Calculations on Ti5Ir [No. 65] with SOGGA yield a volume per atom of 16 Å3/atom.
With GFN1-xTB (tight binding), we obtain for ordered W0.5Mo0.5S1.75Se0.25 [No. 156] (-1.5% biaxial strain in the (0001) plane) (remark: doubtful: it relaxed to a cell whose proportions differ from the given one's by over 8%) a volume per atom of 17 Å3/atom.
With MEAM (force field), we obtain for MnFe2Ni [No. 139] (-1% biaxial strain in the (001) plane) a volume per atom of 12 Å3/atom.
Calculations on ordered Cd0.5Hg0.5Se [No. 115] with OFR2 yield a volume per atom of 29 Å3/atom.